Calculated properties

Compound  System  Theory  Remark  Result
reaction Ru(tmm)(CO)3(g) + 4 NH3(g) → Ru(s) + 4 HCN(g) + 3 CO(g) + 7 H2(g)  tmm: trimethylenemethane  RPBE//rev-vdW-DF2  this method missed its lab check, putting depositions too far uphill  electronic reaction energy 10.16 eV; reaction free energy with each gas at 1 bar (200 °C) 2.57 eV; reaction free energy with each gas at 1 bar (300 °C) 1.35 eV; reaction free energy with each gas at 1 bar (400 °C) 0.12 eV
H_i in a-In-Ga-Zn-O (In:Ga:Zn = 1:2:1)  171-atom supercell, sample 2, EF at the CBM, referenced to ½H2  DD-PBE0  a learned potential made the glass; not checked against measurements  formation energy at the most stable site (charge +1) -0.53 eV; formation energy at the most stable site (charge -1, counting only the hydride at -1) 0.13 eV